r²SCAN+SOC run on cubic SnAuZnLi [F-43m], on the lattice of LiScAuSn finished: density of states within about 0.2 eV of the Fermi energy = 0.242 states/eV per atom, average electron speed at the Fermi level = 10.32 10⁵ m/s